We ran r²SCAN on NaTaO3 (11-20) in R3c (t_film = 5.5 Å) and found that its conduction band minimum below the vacuum level is 1.7 eV.
We ran PBE+D3(BJ) on a free-standing 2D crystal of 1T-PtSe2 in P-3m1 (2L) and found that its conduction band minimum below the vacuum level is 4.6 eV.
We ran r2SCAN+rVV10 on a free-standing 2D crystal of ZrSnS4 in P2/m (3L) and found that its conduction band minimum below the vacuum level is 6.4 eV.
We ran HSE06@PBE on MgZnTe2 (11-20) in P3m1 (t_film = 4.4 Å) and found that its conduction band minimum below the vacuum level is 2.7 eV.